Calculated properties

GaAs, selenium–vacancy defect pair (Se$_{\mathrm{As}}$–V$_{\mathrm{As}}$), most stable configuration on the diffusion path
functional: r²SCAN
remark: the pair may not be bound; a rival form or path lies close; this method missed its lab check
relaxation volume (charge state +2, electron reservoir at the VBM): -1.4 Å³
V$_{rel}$ (q = +2, E$_F$ = CBM): 34.1 Å³

cubic Sc$_2$O$_3$ (Ia$\bar{3}$), manganese interstitial (Mn$_{\mathrm{i}}$), most stable configuration on the diffusion path
functional: PBEsol
remark: a rival form or path lies close; not checked against measurements
relaxation volume (charge state +3, electron reservoir at the VBM): 9.8 Å³
V$_{rel}$ (q = +3, E$_F$ = CBM): 12.7 Å³

wurtzite AlN (P63mc), Ge on Al's site next to Zn on Al's site, in its lowest form at each charge
functional: DD-r2SCAN
remark: not checked against measurements
relaxation volume (charge state +1, electron reservoir at the VBM): 4.6 Å³
V$_{rel}$ (q = +1, E$_F$ = CBM): 11.6 Å³
sensitivity of the defect formation energy to biaxial tensile strain in the (001) plane, charge state +1, electron chemical potential at the VBM: -27 meV/%
dE_f/dε for uniaxial stress ∥ [100] (ε > 0 in tension, q = +1, E$_F$ = E$_{VBM}$, min. over orientations): -12 meV/%
formation energy change per unit tensile strain under [100] uniaxial stress, highest value over orientations, q = +1, E$_F$ at the valence band maximum: -8 meV/%

4H-SiC, magnesium–sulfur defect pair (Mg$_{\mathrm{Si}}$–S$_{\mathrm{C}}$), lowest-energy structure taken separately for each charge
functional: r²SCAN
remark: not checked against measurements
relaxation volume (charge state +1, electron reservoir at the VBM): 15.5 Å³
V$_{rel}$ (q = +1, E$_F$ = CBM): 15.9 Å³
sensitivity of the defect formation energy to biaxial tensile strain in the (001) plane, charge state +1, electron chemical potential at the VBM: -499 meV/%
dE_f/dε for uniaxial stress ∥ [100] (ε > 0 in tension, q = +1, E$_F$ = E$_{VBM}$, min. over orientations): -238 meV/%
formation energy change per unit tensile strain under [100] uniaxial stress, highest value over orientations, q = +1, E$_F$ at the valence band maximum: -180 meV/%